r2SCAN+D3(BJ) gives a sheet of LiScI4 (C2/m) (1 layer) a formation energy of -1.60 eV/atom.

r2SCAN meta-GGA predicts that Ba substituting for Ca in CaAl4O7 (C2/c) (1 in 4) has a lattice constant a of 12.96 Å, a lattice constant b of 8.972 Å, a lattice constant c of 5.502 Å, a mean distance from the doped site to its 5 nearest neighbours of 2.582 Å and a change in volume per atom of 3.036 %.

HISS predicts that Nb-site Ta (TaNb) in NbAsO5 (P4/n, No. 85) (1 of 8 replaced) (remark: doubtful: the cell isn't fully relaxed) has a calculated widest gap near the Fermi level of 6.236 eV and a calculated gap between filled and empty levels of 6.236 eV.

r2SCAN meta-GGA gives the (110) surface of TaO (Pm-3m) (6.9 Å film) a work function of 3.40 eV.

r2SCAN meta-GGA predicts that a neutral La monovacancy (VLa) in LaYO3 (P-6m2, No. 187) (supercell size: 30 atoms) has a net spin moment of the cell of 3 μB and a largest spin moment on one atom of 0.260 μB.

HSE06 hybrid DFT predicts that NaGaSi(11-20) surface (P63/mmc, No. 194) (film 4.1 angstroms in thickness) has a calculated smallest direct gap of 1.147 eV.

HSE12 predicts that Ga5PSb4(010) surface (Imm2, No. 44) (film 10.6 angstroms in thickness) has an ionization potential of 5.06 eV.

HSE06 hybrid DFT gives Ge-site Re (ReGe) (site 2 of 2) in α-Ge3N4 (1 of 12 replaced) a lattice constant a of 8.281 Å, a lattice constant c of 5.937 Å and a change in volume per atom of 1.822 %.

r2SCAN meta-GGA gives Rb2LiIrH6(11-20) surface (P-3m1, No. 164) (film 5.9 angstroms in thickness) an electron affinity of 1.06 eV.

r2SCAN meta-GGA gives C-site N (NC) (next to 3 Hf and 3 Ta) in Hf5TaC2 (P3m1, No. 156) (25% N-doped) a density of states within about 0.4 eV of the Fermi level of 0.706 states/eV per atom.

r2SCAN meta-GGA predicts that Hf4GaSi (I422, No. 97) has a density of states within about 0.4 eV of the Fermi level of 0.679 states/eV per atom, a shear modulus (Hill average) of 89.93 GPa, a Young's modulus (Hill average) of 221.0 GPa, an elastic constant C11 of 232.5 GPa, an elastic constant C12 of 82.66 GPa and an elastic constant C13 of 85.90 GPa.

LDA+U gives CmO2(111) surface (Fm-3m, No. 225) (film 9.3 angstroms in thickness) (remark: doubtful) a work function of 6.06 eV.